Crystal, Space group, System, Method, Remark, ²⁵Mg A-tensor eigenvalue closest to zero [MHz], Principal value of A(²⁵Mg) with the second-largest magnitude [MHz], Principal value of A(²⁵Mg) with the greatest magnitude [MHz]
beta-trisilicon tetranitride, -, "magnesium on the silicon site, charge -1, spin 1/2, about Cs symmetry, nucleus: Mg with 4 N at 1.93 to 2.01 Å, part of the defect, 2.01 Å from the atom with the most spin", DFT-HSE06, the isotropic part lacks core polarization, 2.38, 2.84, 2.95
periclase (magnesium monoxide), -, "phosphorus on the oxygen site, charge +1, spin 1, about D3d symmetry, nucleus: Mg with 5 O at 1.93 to 2.15 Å and 1 P at 2.35 Å, 2.35 Å from the atom with the most spin, mean of 6 alike", DFT-HSE06, the isotropic part lacks core polarization, -0.88, -0.92, -3.20
HfZrO4, Pc, "Mg on Hf's site, polar orthorhombic phase, Hf and Zr in alternate (001) planes, charge -1, spin 1/2, about C1 symmetry, nucleus: Mg with 6 O at 2.10 to 2.21 Å, part of the defect, 2.11 Å from the atom with the most spin", DFT-HSE06, the isotropic part lacks core polarization, 2.17, 2.93, 2.93